Calculated properties

[PET-OMat-S (machine-learned potential)] A15 V₃Ge (#223), +3.38% shear strain between [001] and [110]: strain energy = 2.600 meV/atom, shearing stress (τ) = 1.833 GPa
[GGA-PBEsol] Ca₂MoSeO₈ (#82), +3.6% shear strain between [110] and [001]: strain energy = 1.813 meV/atom, shearing stress (τ) = 1.282 GPa
[rigid-ion Morse (force field)] barium nickel oxide BaNiO₂ (#63), +1.6% biaxial strain in the (100) plane (remark: doubtful: it relaxed to a cell whose proportions differ from the given one's by over 8%): strain energy = 3.337 meV/atom, average in-plane normal stress (+ tensile, − compressive) = 1.881 GPa
[GGA-PBEsol] Cd₅S₃Te₂ (#44), -0.75% biaxial strain in the (010) plane: strain energy = 0.940 meV/atom, average in-plane normal stress (+ tensile, − compressive) = -0.584 GPa
[GFN1-xTB (tight binding)] titanium nitride Ti₄N₅ (#87), +5.4% shear strain between [110] and [001]: strain energy = 9.290 meV/atom, shearing stress (τ) = 5.834 GPa
[LDA] KCNS (Pbcm), +1% uniaxial strain along [100]: strain energy = 0.159 meV/atom, uniaxial tensile stress (negative in compression) = 0.288 GPa
[HSE] titanium aluminum nitride Ti₄AlN₃ (#194), +1.8% shear strain between [1-100] and [11-20]: strain energy = 1.972 meV/atom, shearing stress (τ) = 2.865 GPa
[rVV10] ZrSPo (#62), +3% uniaxial strain along [100]: strain energy = 5.511 meV/atom, uniaxial tensile stress (negative in compression) = 2.019 GPa
[rev-vdW-DF2] ZrS₂I₂ (#2), +0.5% biaxial strain in the (001) plane: strain energy = 0.247 meV/atom, average in-plane normal stress (+ tensile, − compressive) = 0.308 GPa
[r²SCAN] titanium ruthenium silicide TiRuSi (#62), +1% uniaxial strain along [010]: strain energy = 0.713 meV/atom, uniaxial tensile stress (negative in compression) = 1.623 GPa
[r²SCAN] CsIO₃ (#160), -2.4% biaxial strain in the (0001) plane: strain energy = 4.967 meV/atom, average in-plane normal stress (+ tensile, − compressive) = -1.498 GPa
[SevenNet-l3i5 (machine-learned potential)] Yb-Pt compound YbPt₅ (#8), -1% biaxial strain in the (001) plane: strain energy = 2.659 meV/atom, average in-plane normal stress (+ tensile, − compressive) = -2.275 GPa
[GFN1-xTB (tight binding)] HgPb₃Se₂Te₂ (#65), +2.4% biaxial strain in the (010) plane: strain energy = 22.95 meV/atom, average in-plane normal stress (+ tensile, − compressive) = 5.247 GPa
[PET-OMat-S (machine-learned potential)] Pb₄CdS₃Se₂ (#139), +2.4% uniaxial strain along [001]: strain energy = 3.166 meV/atom, uniaxial tensile stress (negative in compression) = 1.354 GPa
[GGA-PBEsol] MgSiO₃ (#14), +2% biaxial strain in the (100) plane: strain energy = 4.290 meV/atom, average in-plane normal stress (+ tensile, − compressive) = 3.076 GPa
[SevenNet-l3i5 (machine-learned potential)] Cd₆S₂SeTe₃ (#156), +1% uniaxial strain along [0001]: strain energy = 0.512 meV/atom, uniaxial tensile stress (negative in compression) = 0.521 GPa
[MACE-MPA-0 (machine-learned potential)] layered perovskite Sr₂MoO₄, +1.2% shear strain between [110] and [001]: strain energy = 0.306 meV/atom, shearing stress (τ) = 0.554 GPa
[GGA-PBEsol] Ga₇N₂P₂As₃ (#160), +1.2% shear strain between [0001] and [1-100]: strain energy = 0.354 meV/atom, shearing stress (τ) = 0.512 GPa
[optPBE-vdW] AlNbO4 (P21212), -1% biaxial strain in the (100) plane: strain energy = 2.374 meV/atom, average in-plane normal stress (+ tensile, − compressive) = -3.400 GPa
[MACE-MPA-0 (machine-learned potential)] magnesium nickel gallium oxide Mg₂NiGaO₆ (#146), +1% biaxial strain in the (0001) plane, other dimensions held: strain energy = 2.084 meV/atom, average in-plane normal stress (+ tensile, − compressive) = 3.286 GPa
[rev-vdW-DF2] SiP2O6F2 (P-3), -1.5% biaxial strain in the (0001) plane: strain energy = 2.566 meV/atom, average in-plane normal stress (+ tensile, − compressive) = -2.086 GPa
[GGA-PBEsol] barium germanide Ba₃Ge₄ (#65), -0.5% biaxial strain in the (001) plane: strain energy = 0.268 meV/atom, average in-plane normal stress (+ tensile, − compressive) = -0.295 GPa
[OFR2] Ir-Pt-Al compound Ir₃Pt₂Al₅ (#123), +2% biaxial strain in the (001) plane (remark: doubtful): strain energy = 5.951 meV/atom
[GGA-PBEsol] CuCdGe₂As₄ (#82), +2.4% biaxial strain in the (001) plane: strain energy = 5.553 meV/atom, average in-plane normal stress (+ tensile, − compressive) = 1.510 GPa